Within r2SCAN+U, SrMn(SeO3)2 (#14) is found to have a hole effective mass at 4° from the c axis of 32 mₑ.
Within DFT-r2SCAN, HfZrN (#156) is found to have a number of electrons outside the atoms per formula unit of 0.10.
Within r2SCAN+rVV10, CsRbAsH (#8) is found to have a dNN(As–H) of 1.55 Å, a dNN(Rb–H) of 3.06 Å and a dNN(Cs–H) of 3.21 Å.
Ag3BiS3 (R3c) was studied in r2SCAN shifted to the HSE06 gap+SOC, where its n(0) equals 2.91, its high-frequency dielectric constant equals 8.49, its refractive index at a wavelength of 589 nm equals 3.50, its long-wavelength refractive-index anisotropy equals 0.123, its birefringence at a wavelength of 589 nm equals 0.284 and its absorption threshold for vertical transitions at α = 1 μm⁻¹ equals 1.99 eV.